Computed values

Task: estimate the DFT (PBE) result for InGaPBi [Pmm2] (on the lattice of InAlPBi) (remark: doubtful).
Answer: near-Fermi-level density of states (DOS, window half-width ≈ 0.2 eV) 0.125 states/eV per atom

Task: estimate the DFT (PBEsol) result for GaBSb2 [P3m1].
Answer: near-Fermi-level density of states (DOS, window half-width ≈ 0.2 eV) 0.106 states/eV per atom

Task: estimate the DFT (PBE) result for CoPdF4 [Cmmm] (fixed CoNiF4 cell) (remark: doubtful).
Answer: near-Fermi-level density of states (DOS, window half-width ≈ 0.2 eV) 1.026 states/eV per atom and spin polarization ratio near the Fermi energy -60.82 %

Q: What does PBEsol+SOC give for hexagonal tungsten carbide [P-6m2] (-3% (0001) biaxial strain, out-of-plane dimension fixed)?
A: The near-Fermi-level density of states (DOS, window half-width ≈ 0.2 eV) is 0.138 states/eV per atom.